Calculations on neon (space group No. 229) (biaxially strained by +3% in the (001) plane) with PET-MAD-S 1.6+D3(BJ) (machine-learned potential) yield an energy difference ΔE with respect to the unstrained lattice of 0.057 meV per atom and a ⟨σ∥⟩ (tension positive) of 0.040 GPa.

With DFT (LDA), we obtain for Mg2ZnO3 (space group I4/mmm) (-0.5% biaxial strain in the (100) plane) an effective mass of electrons of 0.29 m_0.

Calculations on ScTa2Sn4 (space group I4/mmm) with HISS+SOC yield a calculated energy band gap of 0.00 eV.

With DFT-HSE06, we obtain for Pd2Se3 (space group No. 166) (pressurized to 1 GPa) a near-Fermi-level density of states (DOS, window half-width ≈ 0.2 eV) of 0.431 states/eV per atom.

With DFT-PBEsol, we obtain for ZnNiZrSi2 (space group No. 119) a K0 of 158 GPa.

Calculations on C10H10I2N2Pd (space group C2/m) with PBEsol+DMFT yield a maximum PM-phase persistent d-shell moment of 0.002 Bohr magnetons and a highest instantaneous on-site magnetic moment of the d electrons of 0.812 Bohr magnetons.

With DFT-r2SCAN, we obtain for CdSbO2Cl (space group No. 12) (remark: doubtful: the cell is unstable against strain in DFT) a Hill shear modulus of 24.53 GPa, a polycrystalline Young's modulus (Hill) of 59.80 GPa, a νH of 0.219, a longitudinal wave speed cL in a polycrystal of 3.474 km/s, a transverse sound velocity vt of the polycrystalline aggregate of 2.084 km/s and an elastic-constant Debye temperature TD of 263.2 K.

With r2SCAN-L, we obtain for Hf2RuPdP2 (space group Ama2) an effective mass of electrons of 0.41 m_0.

Calculations on MnGdSi (space group No. 129) (biaxially strained by +0.5% in the (100) plane) with DFT-PBEsol yield a net magnetization of 3.08 μ_B/atom. In the lab, unstrained MnGdSi (PbFCl type, P4/nmm) shows a saturation moment per atom of 1.7 μB (77 K, magnetisation).

With MACE-MPA-0 (machine-learned potential), we obtain for CaTiAs2O8 (space group P-3) (remark: doubtful) an elastic tensor component C44 of 39.82 GPa, a νH of 0.291, a longitudinal wave speed cL in a polycrystal of 6.122 km/s, a transverse sound velocity vt of the polycrystalline aggregate of 3.324 km/s and an elastic-constant Debye temperature TD of 457.2 K.

Calculations on VBaNaF6 (space group No. 149) with DFT (LDA) (remark: doubtful: it includes the strain energy of another functional's geometry) yield a formation energy from the elements of -3.38 eV atom⁻¹.

Calculations on IrCo12Ga3 (space group P4/mmm) with DFT-PBEsol yield a near-Fermi-level density of states (DOS, window half-width ≈ 0.4 eV) of 1.547 states/eV per atom, a spin polarization ratio near the Fermi energy of -43.05 % and a highest spin moment of any atom of 1.306 Bohr magnetons.

With DD-r2SCANH, we obtain for C17H13F3O5S (space group P-1) (at 2 GPa) a calculated energy band gap of 3.19 eV.

With DFT-PBEsol, we obtain for AlIn3Sb4 (space group No. 10) a volume per atom of 26.5 Å³ per atom.

Calculations on UNi4In (space group F-43m) (+1.5% uniaxial strain along [110]) with DFT-HSE06 yield a calculated energy band gap of 0.00 eV.

With WC, we obtain for TaZr2TiN2 (space group Amm2) a near-Fermi-level density of states (DOS, window half-width ≈ 0.2 eV) of 0.436 states/eV per atom.

With DFT-HSE06, we obtain for CaMgGe2P4 (space group I-4) a calculated energy band gap of 1.76 eV.

Calculations on Cr2VNb2N5 (space group P1) (P1 order) with DFT-r2SCAN (remark: doubtful) yield a calculated energy band gap of 0.00 eV.

With MACE-MPA-0 (machine-learned potential), we obtain for In3Ir4Fe (space group No. 123) (biaxially strained by -1.2% in the (001) plane) a volume per atom of 16.3 Å³ per atom.

Calculations on LiICl2 (space group No. 194) (pressurized to 2 GPa) with DFT-HSE06 yield an effective mass of electrons of 0.49 m_0.

With DFT-PBEsol, we obtain for Mn6Te5S (space group No. 146) (under uniaxial strain of +1.6% in the [11-20] direction) a net magnetization of 0.00 μ_B/atom.

Calculations on AlAuB4 (space group P6/mmm) (at 9 GPa) with DFT-PBEsol yield a near-Fermi-level density of states (DOS, window half-width ≈ 0.2 eV) of 0.126 states/eV per atom.

With MS-B86bl, we obtain for AgSnTlS3 (space group Cmcm) (+1.6% biaxial strain in the (001) plane) a volume per atom of 25.4 Å³ per atom.

Calculations on anatase titanium dioxide (space group No. 141) with LAK yield an onset of the high-absorption region (α ≥ 10/μm) of 3.354 eV, a power reflection coefficient at 589 nm of 19.75 %, a RI at 589 nm of 2.600, a k at 589 nm of 0.000, a RI at 193 nm of 1.969 and a k at 193 nm of 0.976. When it is measured, the refractive index is 2.52 (anatase, powder, pigment).